DFT results

| compound | space group | system | theory | remark | net magnetization [μB per atom] |
|---|---|---|---|---|---|
| Cu2SiO4 | I-42d, No. 122 | +1.6% equibiaxial strain in (001) | MS-B86bl | doubtful: the run may have ended in a false, metastable or unconverged electronic or spin state | 0.00 |
| Cu2NiFe | I-4m2, No. 119 | - | PBEsol | - | 0.85 |
| RuRh | Pm-3m, No. 221 | - | PBEsol | - | 0.24 |
| TiIrCoAl | F-43m | - | HSE06 | - | 0.25 |